{"compound": "GaGeP", "space_group": "No. 156", "system": "temperature: 300", "method": "DFT-r2SCAN", "phonon thermal conductivity κ_ph in the direction where it is highest, from the Boltzmann equation with r2SCAN at 300 K [W/mK]": 45.05, "isotopically pure average lattice thermal conductivity at 300 K (r2SCAN, BTE) [W/mK]": 43.34, "fractional four-phonon contribution to the inverse lifetime of heat-carrying phonons at 300 K from Boltzmann transport theory at the r2SCAN level [%]": 8.0, "MFP below which phonons contribute 50% of κ_lat at 300 K (r²SCAN, BTE) [nm]": 295.0, "BTE-calculated LTC along the a axis at 300 K using r2SCAN [W/mK]": 45.05, "κ_ph(300 K) parallel to b from the Peierls–Boltzmann equation at the r²SCAN level [W/mK]": 45.05}
{"compound": "HBO₂ (metaboric acid)", "space_group": "No. 5", "experimental value": "HBO2 (phase not stated): formation enthalpy = -794.25 kJ/mol, or -2.058 eV/atom (298.15 K)", "method": "DFT-r2SCAN", "formation energy [eV atom⁻¹]": -1.96}
{"compound": "Mo₃WSe₈", "space_group": "No. 187", "method": "r2SCAN+rVV10", "mass per unit volume [g/cc]": 7.39, "energy relative to competing phases [meV/atom]": 0, "energy of cohesion [eV atom⁻¹]": 4.72}
{"compound": "Sn₃PtO₈", "space_group": "No. 65", "method": "DFT-HSE06", "volume [Å^3/atom]": 11.7}